{"compound": "α-Al2O3", "space_group": "R-3c, #167", "system": "P_{Al} center, charge -2, P relaxed off the site, no free-carrier scattering, 1e20 defects/cm³, averaged over directions", "method": "r2SCAN + T-matrix and Boltzmann transport", "remark": "this method missed its lab check on dopants that give free carriers; the defect's scattering is probably a little low", "lattice thermal conductivity at 300 K with a boundary scattering length of 20 nm [W/(m·K)]": 9.88, "lattice thermal conductivity at 300 K with a boundary scattering length of 100 nm [W/(m·K)]": 15.1, "lattice thermal conductivity at 300 K with a boundary scattering length of 1000 nm [W/(m·K)]": 22.0}
{"compound": "Re at the Σ13 (431)[-111] symmetric tilt grain boundary in bcc Mo", "system": "one solute atom per 1.01 nm²", "method": "RPBE", "remark": "the same calculation in r2SCAN missed its lab check", "solute binding energy at the most stable site relative to a substitutional site in bulk Mo, negative if bound [eV]": -0.34}
{"compound": "alpha-Ga2O3", "space_group": "R-3c, #167", "system": "Ti_{Ga} center", "method": "DD-RSH-CAM", "remark": "this method missed its lab check on levels", "ZPL (h⁺ capture at q = 0) [eV]": 4.52, "relaxation energy for hole capture in charge state 0 [eV]": 1.24, "mean phonon energy of the q → q + 1 hole-capture transition with q = 0 [meV]": 78, "Huang–Rhys factor (lower bound) for hole capture in the 0 charge state": 15.9, "classical activation barrier to radiationless hole capture at a centre of charge 0 [eV]": 2.18, "PL peak position for radiative hole capture by the 0 charge state [eV]": 3.29}
{"compound": "amorphous Si3N4 terminated with 4.3 F atoms and 4.3 NH groups per nm²", "system": "etch step (*N)2SiF2 + HF(g) + H2O(g) → (*N)SiF3 + *NH + H2O(g) (HF breaking the Si-N back bond, with H2O as the proton's relay; once the site has reacted with 1 HF), at the Si that starts bonded to F at 1.58, F at 1.58, N at 1.72 and N at 1.74 Å, whose 1.72 Å bond breaks, 1.16 nm² cell", "method": "rev-vdW-DF2//r2SCAN+rVV10", "remark": "not checked against measurements; its edge-sharing tetrahedra may be unusually reactive; one patch of a glass that a learned potential made; one site of one small amorphous model; the surface is metastable, as it has a lower form", "energy of reaction for infinitely separated reactants and products [eV]": -0.90, "final-state energy relative to the separated reactants (products still adsorbed) [eV]": -1.36}
{"compound": "H-decorated O vacancy close to the interface of Si4O5N2 on Si(001)", "system": "0.3 Å into the amorphous Si4O5N2 from interface 1", "method": "HSE06 hybrid DFT", "remark": "one site in one model; not checked against measurements", "H binding energy at fixed charge state q = 0 (free-atom reference, positive = bound) [eV]": 1.82, "H detachment energy to a free atom (electron chemical potential at the Si valence band top, positive if bound) [eV]": 2.54, "energy required to remove H as a free atom with EF at the center of the Si bandgap [eV]": 1.98}
{"compound": "p(2×2)-O/Ir(111) (0.25 ML, fcc hollow)", "system": "C atom (in C4H10AlO; bonded to 3 H and C; C-C 1.52 Å) of reacted AlMe2(OiPr) (split into C4H10AlO (on Ir and O) and CH3 (on O)), coverage 0.98 per nm²", "method": "r2SCAN ΔSCF on r2SCAN+rVV10 geometries", "remark": "its lab check passed, but had no case like this; other products may be lower", "C 1s core-level binding energy relative to EF (calibrated against one experimental peak) [eV]": 284.16}
{"compound": "SiO2 (amorphous, OH surface density 4.1/nm²)", "system": "etch step (*O)2Si(OH)2 + H2O(g) → (*O)Si(OH)3 + *OH (H2O breaking the Si-O back bond, with a neighbouring group of the surface as the proton's relay; once the site has reacted with 1 H2O), at the Si that starts bonded to O at 1.61, O at 1.63, O at 1.63 and O at 1.63 Å, whose 1.63 Å bond breaks, 1.45 nm² cell", "method": "HSE06-D3(BJ)//r2SCAN+rVV10", "remark": "one patch of a glass that a learned potential made; one site of one small amorphous model; the surface is metastable, as it has a lower form", "calculated Eg of the thin slab before reaction, surface states included [eV]": 7.39, "E_HOMO − E_vac of the slab before reaction [eV]": -9.02, "E_LUMO (slab, before reaction, vs. vacuum) [eV]": -1.63, "calculated energy gap Eg of the thin slab with its surface states at the transition state [eV]": 7.21, "calculated gap between the highest occupied and lowest unoccupied levels of the thin slab with adsorbed products, including surface states [eV]": 7.59}
{"compound": "N vacancy near the interface of SiO2 on Si3N4", "system": "3.6 Å into the amorphous Si3N4 from interface 2, at a site bonded to 3 Si", "method": "HSE06 hybrid DFT", "remark": "one site in one model; this method missed its lab check", "A_iso(29Si) of the atom with the highest spin population, q = -2 [MHz]": -120.5}
{"compound": "elementary step Rh(CH3C(CH2)CH3)(CO)2* → Rh(CO)2* + CH3C(CH2)CH3* over Al–Rh-terminated RhAl(110)", "method": "harmonic transition-state theory on r2SCAN+rVV10//rev-vdW-DF2", "remark": "the same calculation in rev-vdW-DF2 missed its lab check on barriers", "log10(kf/s⁻¹) at 200 °C": 7.2, "log10(kf/s⁻¹) at 300 °C": 8.4, "log10(kf/s⁻¹) at 400 °C": 9.3, "log10 of the reverse rate constant in s⁻¹ at 300 °C, per site at unit coverages": 9.2}
{"compound": "CH3C(O)O* → CH2C(O)O* + H* on Ru(10-15)", "method": "r2SCAN+rVV10//rev-vdW-DF2", "remark": "the same calculation in rev-vdW-DF2 missed its lab check", "Ea from the adsorbed reactant [eV]": 0.91}
{"compound": "NiAl", "space_group": "Pm-3m", "system": "in uniaxial strain normal to (100), lateral lattice held", "method": "RPBE", "remark": "past the first instability in r2SCAN", "true tensile stress σ at ε = 57% [GPa]": 28.9, "true tensile stress σ at ε = 60% [GPa]": 28.7, "true tensile stress σ at ε = 63% [GPa]": 28.4, "true tensile stress σ at ε = 66% [GPa]": 28.0}
{"compound": "AlMe2(OiPr) adsorbed on hydroxylated wurtzite ZnO(10-10), with 3.0 terminal OH, 3.0 bridging OH and 3.0 H2O per nm²", "system": "coverage 0.75 per nm², intact", "method": "r2SCAN+rVV10", "remark": "not checked against measurements; counts from the monomer, though the vapour can be largely dimers", "adsorption energy (negative if bound) [eV]": -2.23}